Calculated properties

formula, space group, case, functional, remark, result
L21 AlHfNi2, -, "(111) single crystal, in-plane transport perpendicular to [10-1], fully diffuse surface scattering (p = 0)", r2SCAN + a Boltzmann size-effect model, not checked against measurements; its bulk resistivity comes from a calculation that missed its lab check, "295 K resistivity of a square nanowire, 5 nm × 5 nm cross-section 59.8 uOhm cm; 295 K resistivity of a square nanowire, 10 nm × 10 nm cross-section 48.6 uOhm cm; 295 K resistivity of a square nanowire, 20 nm × 20 nm cross-section 43.3 uOhm cm"
cubic Ti-Rh compound TiRh3, Pm-3m, "Fuchs–Sondheimer p = 0, no grain-boundary scattering, averaged over orientations", r2SCAN+SOC + a Boltzmann size-effect model, not checked against measurements; its bulk resistivity comes from a calculation that missed its lab check, "295 K resistivity of a square nanowire, 5 nm × 5 nm cross-section 27.0 uOhm cm; 295 K resistivity of a square nanowire, 10 nm × 10 nm cross-section 19.6 uOhm cm; 295 K resistivity of a square nanowire, 20 nm × 20 nm cross-section 15.8 uOhm cm; 295 K resistivity of a square nanowire, 50 nm × 50 nm cross-section 13.6 uOhm cm"
L12 AgPt3, Pm-3m, "Fuchs–Sondheimer p = 0, no grain-boundary scattering, averaged over orientations", PBEsol + a Boltzmann size-effect model, not checked against measurements; its bulk resistivity comes from a calculation that missed its lab check, "295 K resistivity of a square nanowire, 5 nm × 5 nm cross-section 22.1 uOhm cm; 295 K resistivity of a square nanowire, 10 nm × 10 nm cross-section 15.0 uOhm cm; 295 K resistivity of a square nanowire, 20 nm × 20 nm cross-section 11.3 uOhm cm; 295 K resistivity of a square nanowire, 50 nm × 50 nm cross-section 8.99 uOhm cm"
tetragonal Mg (elemental magnesium), I4/mmm, "(111) surface orientation, [10-1] transport direction, no grain boundaries, purely diffuse surface scattering", r2SCAN + a Boltzmann size-effect model, not checked against measurements; in this method it relaxed into a higher symmetry; the lattice has imaginary phonons at 295 K in one or more functionals, "295 K resistivity of a square nanowire, 5 nm × 5 nm cross-section 19.0 uOhm cm; 295 K resistivity of a square nanowire, 10 nm × 10 nm cross-section 11.2 uOhm cm; 295 K resistivity of a square nanowire, 20 nm × 20 nm cross-section 7.17 uOhm cm"
hexagonal WC, P-6m2, "(10-11) top surface, current along [-12-10], single crystal with fully diffuse surfaces", r2SCAN + a Boltzmann size-effect model, not checked against measurements; its bulk resistivity comes from a calculation that missed its lab check, "295 K resistivity of a square nanowire, 5 nm × 5 nm cross-section 54.5 uOhm cm; 295 K resistivity of a square nanowire, 10 nm × 10 nm cross-section 34.6 uOhm cm; 295 K resistivity of a square nanowire, 20 nm × 20 nm cross-section 23.9 uOhm cm"
orthorhombic ScGe (scandium monogermanide), Cmcm, "(101) surface orientation, [10-1] transport direction, no grain boundaries, purely diffuse surface scattering", r2SCAN + a Boltzmann size-effect model, not checked against measurements; its bulk resistivity comes from a calculation that missed its lab check, "295 K resistivity of a square nanowire, 5 nm × 5 nm cross-section 97.4 uOhm cm; 295 K resistivity of a square nanowire, 10 nm × 10 nm cross-section 68.4 uOhm cm; 295 K resistivity of a square nanowire, 20 nm × 20 nm cross-section 53.3 uOhm cm"
orthorhombic Zr-Au compound ZrAu3, Pmmn, "(100)-oriented top face, current direction [001], single-crystalline, specularity p = 0, a axis shorter than b", r2SCAN + a Boltzmann size-effect model, not checked against measurements; its bulk resistivity comes from a calculation that missed its lab check, "295 K resistivity of a square nanowire, 5 nm × 5 nm cross-section 78.3 uOhm cm; 295 K resistivity of a square nanowire, 10 nm × 10 nm cross-section 60.1 uOhm cm; 295 K resistivity of a square nanowire, 20 nm × 20 nm cross-section 50.9 uOhm cm"
hexagonal Ca-Cu compound CaCu5, P6/mmm, "(0001) single crystal, in-plane transport perpendicular to [11-20], fully diffuse surface scattering (p = 0)", r2SCAN + a Boltzmann size-effect model, not checked against measurements; its bulk resistivity comes from a calculation that missed its lab check, "295 K resistivity of a square nanowire, 5 nm × 5 nm cross-section 31.0 uOhm cm; 295 K resistivity of a square nanowire, 10 nm × 10 nm cross-section 19.4 uOhm cm; 295 K resistivity of a square nanowire, 20 nm × 20 nm cross-section 13.2 uOhm cm"
orthorhombic Ni-Al compound Ni5Al3, Cmmm, "top-surface normal (011), J in the surface plane, J ⊥ [100], single crystal, p = 0, b > a setting", r2SCAN + a Boltzmann size-effect model, not checked against measurements; its bulk resistivity comes from a calculation that missed its lab check, "295 K resistivity of a square nanowire, 5 nm × 5 nm cross-section 56.3 uOhm cm; 295 K resistivity of a square nanowire, 10 nm × 10 nm cross-section 36.6 uOhm cm; 295 K resistivity of a square nanowire, 20 nm × 20 nm cross-section 26.5 uOhm cm"
Hf2Si, I4/mcm, "(100) top surface, current in that plane and perpendicular to [001], single crystal with fully diffuse surfaces", r2SCAN + a Boltzmann size-effect model, not checked against measurements; its bulk resistivity comes from a calculation that missed its lab check, "295 K resistivity of a square nanowire, 5 nm × 5 nm cross-section 101 uOhm cm; 295 K resistivity of a square nanowire, 10 nm × 10 nm cross-section 67.5 uOhm cm; 295 K resistivity of a square nanowire, 20 nm × 20 nm cross-section 50.1 uOhm cm"
tetragonal lutetium osmium silicide LuOs2Si2, I4/mmm, "(001) surface orientation, [100] transport direction, no grain boundaries, purely diffuse surface scattering", r2SCAN + a Boltzmann size-effect model, not checked against measurements; its bulk resistivity comes from a calculation that missed its lab check, "295 K resistivity of a square nanowire, 5 nm × 5 nm cross-section 49.6 uOhm cm; 295 K resistivity of a square nanowire, 10 nm × 10 nm cross-section 35.1 uOhm cm; 295 K resistivity of a square nanowire, 20 nm × 20 nm cross-section 27.8 uOhm cm"
cubic Li-Rh-Al compound LiRhAl2, Fm-3m, "Fuchs–Sondheimer p = 0, no grain-boundary scattering, averaged over orientations", r2SCAN+SOC + a Boltzmann size-effect model, not checked against measurements; its bulk resistivity comes from a calculation that missed its lab check, "295 K resistivity of a square nanowire, 5 nm × 5 nm cross-section 25.1 uOhm cm; 295 K resistivity of a square nanowire, 10 nm × 10 nm cross-section 16.8 uOhm cm; 295 K resistivity of a square nanowire, 20 nm × 20 nm cross-section 12.6 uOhm cm; 295 K resistivity of a square nanowire, 50 nm × 50 nm cross-section 10.2 uOhm cm"
CrB-type zirconium monosilicide, -, "(010) surface orientation, [001] transport direction, no grain boundaries, purely diffuse surface scattering", r2SCAN + a Boltzmann size-effect model, not checked against measurements; its bulk resistivity comes from a calculation that missed its lab check, "295 K resistivity of a square nanowire, 5 nm × 5 nm cross-section 45.6 uOhm cm; 295 K resistivity of a square nanowire, 10 nm × 10 nm cross-section 28.8 uOhm cm; 295 K resistivity of a square nanowire, 20 nm × 20 nm cross-section 20.0 uOhm cm"
hcp rhenium, P63/mmc, "(0001) single crystal, in-plane transport perpendicular to [11-20], fully diffuse surface scattering (p = 0)", PBEsol + a Boltzmann size-effect model, not checked against measurements; the lattice has imaginary phonons at 295 K in one or more functionals, "295 K resistivity of a square nanowire, 5 nm × 5 nm cross-section 29.1 uOhm cm; 295 K resistivity of a square nanowire, 10 nm × 10 nm cross-section 21.4 uOhm cm; 295 K resistivity of a square nanowire, 20 nm × 20 nm cross-section 17.6 uOhm cm"
B2 MgAg, Pm-3m, "(111) top surface, current along [10-1], single crystal with fully diffuse surfaces", r2SCAN + a Boltzmann size-effect model, not checked against measurements; its bulk resistivity comes from a calculation that missed its lab check, "295 K resistivity of a square nanowire, 5 nm × 5 nm cross-section 25.4 uOhm cm; 295 K resistivity of a square nanowire, 10 nm × 10 nm cross-section 14.3 uOhm cm; 295 K resistivity of a square nanowire, 20 nm × 20 nm cross-section 8.80 uOhm cm"
orthorhombic Nb-Pd compound NbPd2, Immm, "(100) single crystal, in-plane transport perpendicular to [010], fully diffuse surface scattering (p = 0)", r2SCAN + a Boltzmann size-effect model, not checked against measurements; its bulk resistivity comes from a calculation that missed its lab check, "295 K resistivity of a square nanowire, 5 nm × 5 nm cross-section 51.7 uOhm cm; 295 K resistivity of a square nanowire, 10 nm × 10 nm cross-section 36.1 uOhm cm; 295 K resistivity of a square nanowire, 20 nm × 20 nm cross-section 28.1 uOhm cm"
fcc elemental rhodium, -, "Fuchs–Sondheimer p = 0, no grain-boundary scattering, averaged over orientations", PBEsol + a Boltzmann size-effect model, not checked against measurements, "295 K resistivity of a square nanowire, 5 nm × 5 nm cross-section 10.4 uOhm cm; 295 K resistivity of a square nanowire, 10 nm × 10 nm cross-section 7.17 uOhm cm; 295 K resistivity of a square nanowire, 20 nm × 20 nm cross-section 5.56 uOhm cm; 295 K resistivity of a square nanowire, 50 nm × 50 nm cross-section 4.65 uOhm cm"
orthorhombic Ca-Mg-Pt compound Ca2MgPt2, Immm, "(001) single crystal, in-plane transport perpendicular to [100], fully diffuse surface scattering (p = 0)", r2SCAN + a Boltzmann size-effect model, not checked against measurements; its bulk resistivity comes from a calculation that missed its lab check, "295 K resistivity of a square nanowire, 5 nm × 5 nm cross-section 23.9 uOhm cm; 295 K resistivity of a square nanowire, 10 nm × 10 nm cross-section 16.5 uOhm cm; 295 K resistivity of a square nanowire, 20 nm × 20 nm cross-section 12.5 uOhm cm"
V2GaC, P63/mmc, "(0001) top surface, current in that plane and perpendicular to [11-20], single crystal with fully diffuse surfaces", r2SCAN + a Boltzmann size-effect model, not checked against measurements; its bulk resistivity comes from a calculation that missed its lab check, "295 K resistivity of a square nanowire, 5 nm × 5 nm cross-section 32.2 uOhm cm; 295 K resistivity of a square nanowire, 10 nm × 10 nm cross-section 24.8 uOhm cm; 295 K resistivity of a square nanowire, 20 nm × 20 nm cross-section 21.0 uOhm cm"
Au2Be, I4/mmm, "averaged over orientations, single crystal with fully diffuse surfaces", PBEsol + a Boltzmann size-effect model, not checked against measurements; its bulk resistivity comes from a calculation that missed its lab check, "295 K resistivity of a square nanowire, 5 nm × 5 nm cross-section 23.6 uOhm cm; 295 K resistivity of a square nanowire, 10 nm × 10 nm cross-section 15.1 uOhm cm; 295 K resistivity of a square nanowire, 20 nm × 20 nm cross-section 10.8 uOhm cm; 295 K resistivity of a square nanowire, 50 nm × 50 nm cross-section 8.26 uOhm cm"
B2 osmium monosilicide, -, "Fuchs–Sondheimer p = 0, no grain-boundary scattering, averaged over orientations", r2SCAN+SOC + a Boltzmann size-effect model, not checked against measurements; its bulk resistivity comes from a calculation that missed its lab check, "295 K resistivity of a square nanowire, 5 nm × 5 nm cross-section 49.6 uOhm cm; 295 K resistivity of a square nanowire, 10 nm × 10 nm cross-section 28.7 uOhm cm; 295 K resistivity of a square nanowire, 20 nm × 20 nm cross-section 17.9 uOhm cm; 295 K resistivity of a square nanowire, 50 nm × 50 nm cross-section 11.1 uOhm cm"
W5Si3, I4/mcm, "(110) top surface, current in that plane and perpendicular to [001], single crystal with fully diffuse surfaces", r2SCAN + a Boltzmann size-effect model, not checked against measurements; its bulk resistivity comes from a calculation that missed its lab check, "295 K resistivity of a square nanowire, 5 nm × 5 nm cross-section 67.0 uOhm cm; 295 K resistivity of a square nanowire, 10 nm × 10 nm cross-section 55.5 uOhm cm; 295 K resistivity of a square nanowire, 20 nm × 20 nm cross-section 50.0 uOhm cm"
δ-Al3Ni2, -, "(0001) single crystal, in-plane transport perpendicular to [11-20], fully diffuse surface scattering (p = 0)", r2SCAN + a Boltzmann size-effect model, not checked against measurements; its bulk resistivity comes from a calculation that missed its lab check, "295 K resistivity of a square nanowire, 5 nm × 5 nm cross-section 25.3 uOhm cm; 295 K resistivity of a square nanowire, 10 nm × 10 nm cross-section 15.0 uOhm cm; 295 K resistivity of a square nanowire, 20 nm × 20 nm cross-section 9.65 uOhm cm"
ScRh3, Pm-3m, "(111) top surface, current in that plane and perpendicular to [10-1], single crystal with fully diffuse surfaces", r2SCAN + a Boltzmann size-effect model, not checked against measurements; its bulk resistivity comes from a calculation that missed its lab check, "295 K resistivity of a square nanowire, 5 nm × 5 nm cross-section 29.2 uOhm cm; 295 K resistivity of a square nanowire, 10 nm × 10 nm cross-section 21.6 uOhm cm; 295 K resistivity of a square nanowire, 20 nm × 20 nm cross-section 17.7 uOhm cm"
trigonal Ni-Ga compound Ni2Ga3, P-3m1, "(11-20) single crystal, in-plane transport perpendicular to [0001], fully diffuse surface scattering (p = 0)", r2SCAN + a Boltzmann size-effect model, not checked against measurements; its bulk resistivity comes from a calculation that missed its lab check, "295 K resistivity of a square nanowire, 5 nm × 5 nm cross-section 25.8 uOhm cm; 295 K resistivity of a square nanowire, 10 nm × 10 nm cross-section 16.0 uOhm cm; 295 K resistivity of a square nanowire, 20 nm × 20 nm cross-section 11.0 uOhm cm"
Ta3B2, P4/mbm, "(101) top surface, current in that plane and perpendicular to [010], single crystal with fully diffuse surfaces", r2SCAN + a Boltzmann size-effect model, not checked against measurements; its bulk resistivity comes from a calculation that missed its lab check, "295 K resistivity of a square nanowire, 5 nm × 5 nm cross-section 44.0 uOhm cm; 295 K resistivity of a square nanowire, 10 nm × 10 nm cross-section 27.1 uOhm cm; 295 K resistivity of a square nanowire, 20 nm × 20 nm cross-section 18.4 uOhm cm"
CaNiN, P42/mmc, "averaged over orientations, single crystal with fully diffuse surfaces", PBEsol + a Boltzmann size-effect model, not checked against measurements; its bulk resistivity comes from a calculation that missed its lab check, "295 K resistivity of a square nanowire, 5 nm × 5 nm cross-section 279 uOhm cm; 295 K resistivity of a square nanowire, 10 nm × 10 nm cross-section 156 uOhm cm; 295 K resistivity of a square nanowire, 20 nm × 20 nm cross-section 93.6 uOhm cm; 295 K resistivity of a square nanowire, 50 nm × 50 nm cross-section 55.4 uOhm cm"
L12 Al3Lu, Pm-3m, "averaged over orientations, single crystal with fully diffuse surfaces", RPBE + a Boltzmann size-effect model, not checked against measurements; its bulk resistivity comes from a calculation that missed its lab check, "295 K resistivity of a square nanowire, 5 nm × 5 nm cross-section 33.6 uOhm cm; 295 K resistivity of a square nanowire, 10 nm × 10 nm cross-section 21.4 uOhm cm; 295 K resistivity of a square nanowire, 20 nm × 20 nm cross-section 15.1 uOhm cm; 295 K resistivity of a square nanowire, 50 nm × 50 nm cross-section 11.4 uOhm cm"
orthorhombic rhodium silicide Rh2Si, Pnma, "Fuchs–Sondheimer p = 0, no grain-boundary scattering, averaged over orientations", PBEsol + a Boltzmann size-effect model, not checked against measurements; its bulk resistivity comes from a calculation that missed its lab check, "295 K resistivity of a square nanowire, 5 nm × 5 nm cross-section 72.9 uOhm cm; 295 K resistivity of a square nanowire, 10 nm × 10 nm cross-section 59.0 uOhm cm; 295 K resistivity of a square nanowire, 20 nm × 20 nm cross-section 52.2 uOhm cm; 295 K resistivity of a square nanowire, 50 nm × 50 nm cross-section 48.3 uOhm cm"
rock-salt columbium carbide, -, "Fuchs–Sondheimer p = 0, no grain-boundary scattering, averaged over orientations", RPBE + a Boltzmann size-effect model, not checked against measurements; its bulk resistivity comes from a calculation that missed its lab check, "295 K resistivity of a square nanowire, 5 nm × 5 nm cross-section 36.6 uOhm cm; 295 K resistivity of a square nanowire, 10 nm × 10 nm cross-section 29.1 uOhm cm; 295 K resistivity of a square nanowire, 20 nm × 20 nm cross-section 25.6 uOhm cm; 295 K resistivity of a square nanowire, 50 nm × 50 nm cross-section 23.7 uOhm cm"
Heusler AlScAu2, -, "(001) surface orientation, [110] transport direction, no grain boundaries, purely diffuse surface scattering", r2SCAN + a Boltzmann size-effect model, not checked against measurements; its bulk resistivity comes from a calculation that missed its lab check; the phonons aren't converged; the lattice has imaginary phonons at 295 K in one or more functionals, "295 K resistivity of a square nanowire, 5 nm × 5 nm cross-section 65.1 uOhm cm; 295 K resistivity of a square nanowire, 10 nm × 10 nm cross-section 52.9 uOhm cm; 295 K resistivity of a square nanowire, 20 nm × 20 nm cross-section 47.3 uOhm cm"
CaZn5, P6/mmm, "(10-10) top surface, current along [0001], single crystal with fully diffuse surfaces", r2SCAN + a Boltzmann size-effect model, not checked against measurements; its bulk resistivity comes from a calculation that missed its lab check, "295 K resistivity of a square nanowire, 5 nm × 5 nm cross-section 21.1 uOhm cm; 295 K resistivity of a square nanowire, 10 nm × 10 nm cross-section 15.3 uOhm cm; 295 K resistivity of a square nanowire, 20 nm × 20 nm cross-section 12.2 uOhm cm"